DFT results

Formula  Space group  Case  Functional  Remark  Result
LaAgSTe  P21/c, #14  +0.8% (010) biaxial strain  DFT-PBE  -  E(ε) − E(0) 0.826 meV atom⁻¹; ⟨σ∥⟩ (tension positive) 0.670 GPa
rhombohedral BiFeO3  -  +2% strain along [0001], no Poisson relaxation  MACE-MPA-0 (machine-learned potential)  -  E(ε) − E(0) 2.104 meV atom⁻¹; stress along the uniaxial loading direction (positive for tension) 2.601 GPa
ordered ZnSe0.5Te0.5  P-4m2, #115  +0.5% (100) biaxial strain  PET-MAD-S 1.6 (machine-learned potential)  -  E(ε) − E(0) 0.400 meV atom⁻¹; ⟨σ∥⟩ (tension positive) 0.509 GPa
MgZn2Se3  Imm2, #44  +4.5% strain along [001], no Poisson relaxation  PET-OMat-S (machine-learned potential)  -  E(ε) − E(0) 10.83 meV atom⁻¹; stress along the uniaxial loading direction (positive for tension) 3.067 GPa
TaW6Mo  P2/m, #10  -1% (001) biaxial strain  PET-OMAD-S (machine-learned potential)  -  E(ε) − E(0) 4.295 meV atom⁻¹; ⟨σ∥⟩ (tension positive) -4.349 GPa
hexagonal LaCl3  P63/m  -2.4% biaxial strain in the (0001) plane, other dimensions held  CHGNet 0.3.0 (machine-learned potential)  -  E(ε) − E(0) 5.125 meV atom⁻¹; ⟨σ∥⟩ (tension positive) -1.302 GPa
BaCaTiO4  I4mm, #107  +0.8% (100) biaxial strain  MACE-MPA-0 (machine-learned potential)  -  E(ε) − E(0) 1.018 meV atom⁻¹; ⟨σ∥⟩ (tension positive) 1.395 GPa
BiScSTe2  -  2D slab, +1% in-plane biaxial strain  DFT-r2SCAN  -  E(ε) − E(0) 1.474 meV atom⁻¹; mean in-plane stress (σxx + σyy)/2 (negative in compression) 0.869 N/m
ordered Zr0.25Ti0.75O2  C222, #21  +2.4% (010) biaxial strain  PET-MAD-S 1.6+D3(BJ) (machine-learned potential)  -  E(ε) − E(0) 11.76 meV atom⁻¹; ⟨σ∥⟩ (tension positive) 6.526 GPa
HgB2TiO6  R-3, #148  +1.5% (0001) biaxial strain, out-of-plane dimension fixed  DFT-PBEsol  -  E(ε) − E(0) 5.461 meV atom⁻¹; ⟨σ∥⟩ (tension positive) 5.978 GPa
ordered CdS0.5Te0.5  Cm, #8  +2% (010) biaxial strain  DFT-PBEsol  -  E(ε) − E(0) 4.990 meV atom⁻¹; ⟨σ∥⟩ (tension positive) 1.496 GPa
CdHgSe2  P3m1  -1.2% uniaxial strain along [1-100]  optB88-vdW  -  E(ε) − E(0) 0.416 meV atom⁻¹; stress along the uniaxial loading direction (positive for tension) -0.359 GPa
Li2TeO3  Cc, #9  -0.5% (100) biaxial strain  DFT (LDA)  -  E(ε) − E(0) 0.390 meV atom⁻¹; ⟨σ∥⟩ (tension positive) -0.651 GPa
BN  F-43m  -2% biaxial strain in the (001) plane  DFT-PBE  -  E(ε) − E(0) 13.90 meV atom⁻¹; ⟨σ∥⟩ (tension positive) -18.85 GPa
rutile SnO2  -  +3% (001) biaxial strain  MS2  -  E(ε) − E(0) 19.31 meV atom⁻¹; ⟨σ∥⟩ (tension positive) 8.357 GPa
ordered Cd0.5Zn0.5O  P3m1, #156  +0.75% (10-10) biaxial strain  PBEsol+U  -  E(ε) − E(0) 0.712 meV atom⁻¹; ⟨σ∥⟩ (tension positive) 1.094 GPa
ordered Cd0.4Hg0.4Zn0.2Te  R3m, #160  +1.5% (0001) biaxial strain, out-of-plane dimension fixed  MACE-MPA-0 (machine-learned potential)  -  E(ε) − E(0) 4.028 meV atom⁻¹; ⟨σ∥⟩ (tension positive) 1.179 GPa
2H-Si0.5Ge0.5  -  -2.25% strain along [1-100], no Poisson relaxation  DFT-PBEsol  -  E(ε) − E(0) 5.966 meV atom⁻¹; stress along the uniaxial loading direction (positive for tension) -3.959 GPa
AlBNP  P-6m2, #187  ε_[11-20] = +2%, uniaxial  PBE+D3(BJ)  -  E(ε) − E(0) 6.519 meV atom⁻¹; stress along the uniaxial loading direction (positive for tension) 7.467 GPa
RbCd4As3  R-3m  -1% biaxial strain in the (0001) plane  DFT (LDA)  -  E(ε) − E(0) 1.757 meV atom⁻¹; ⟨σ∥⟩ (tension positive) -1.127 GPa
MnPtPdNi  Pmmm, #47  +5.4% shear deformation between [001] and [100]  SevenNet-0 (machine-learned potential)  -  E(ε) − E(0) 8.899 meV atom⁻¹; stress in shear 3.852 GPa
kappa-phase Hf9W4S  -  +2% (0001) biaxial strain, out-of-plane dimension fixed  DFT-PBEsol  doubtful  E(ε) − E(0) 14.52 meV atom⁻¹
Ruddlesden-Popper Sr2SnO4  I4/mmm, #139  -1% (100) biaxial strain  PET-OMAD-S (machine-learned potential)  -  E(ε) − E(0) 2.606 meV atom⁻¹; ⟨σ∥⟩ (tension positive) -2.892 GPa
RuNiAl2  P4/mmm, #123  +1.5% (001) biaxial strain  PET-OMat-S (machine-learned potential)  -  E(ε) − E(0) 5.445 meV atom⁻¹; ⟨σ∥⟩ (tension positive) 4.500 GPa
ordered Pb3P0.5As1.5  R-3m, #166  +1.5% (0001) biaxial strain, out-of-plane dimension fixed  LAK  doubtful: it includes the strain energy of another functional's geometry  E(ε) − E(0) -20.97 meV atom⁻¹
LaPdGa6  P4/mmm  -3.6% biaxial strain in the (110) plane  DFT-PBE  doubtful  E(ε) − E(0) 17.02 meV atom⁻¹
Mg3Zn2O5  R-3m  +3.38% shear strain between [1-100] and [11-20]  vdW-DF2  -  E(ε) − E(0) 3.428 meV atom⁻¹; stress in shear 3.337 GPa
Al2B3N2P3  Cm, #8  ε_[010] = +1.5%, uniaxial  MACE-MPA-0 (machine-learned potential)  -  E(ε) − E(0) 1.141 meV atom⁻¹; stress along the uniaxial loading direction (positive for tension) 2.011 GPa
HfSi3O8  C2, #5  ε_[001] = +0.8%, uniaxial  PET-OMAD-S (machine-learned potential)  -  E(ε) − E(0) 0.125 meV atom⁻¹; stress along the uniaxial loading direction (positive for tension) 0.287 GPa
Na4RuIrO6  C2, #5  +1.5% strain along [100], no Poisson relaxation  MACE-MPA-0+D3(BJ) (machine-learned potential)  -  E(ε) − E(0) 1.450 meV atom⁻¹; stress along the uniaxial loading direction (positive for tension) 2.698 GPa
CdSiMoO6  P312, #149  +3.6% strain along [1-100], no Poisson relaxation  BLYP  -  E(ε) − E(0) 11.68 meV atom⁻¹; stress along the uniaxial loading direction (positive for tension) 8.201 GPa
MoSeTe  -  2D slab, +3.6% in-plane biaxial strain  Stillinger-Weber (force field)  -  E(ε) − E(0) 30.25 meV atom⁻¹; mean in-plane stress (σxx + σyy)/2 (negative in compression) 3.643 N/m